First-principles data

compound	symmetry	method	ΔE_f [eV/atom]
YPd2Si	Pnma	r2SCAN	-1.00